DFT results

the gas-phase reaction Al(CH3)Cl2 → AlCl + CH3Cl
functional: transition-state theory on r²SCAN-D4//PBE0-D3(BJ) with Lindemann falloff
remark: the same calculation in ωB97M-V missed its lab check on main-group rates; the program warned about an electronic state
log10(k_uni/s⁻¹) at 300 °C, 100 Pa N₂ buffer gas: -24.0

non-polar orthorhombic ZrO₂ (space group Pbcn) co-doped with 6.25 cat.% In and 6.25 cat.% Ta, zero stress, one Zr₂₈In₂Ta₂O₆₄ special quasirandom structure (SQS)
functional: HSE06 on r²SCAN+rVV10 geometries
remark: not checked against measurements
computed band gap (counting any defect levels): 5.78 eV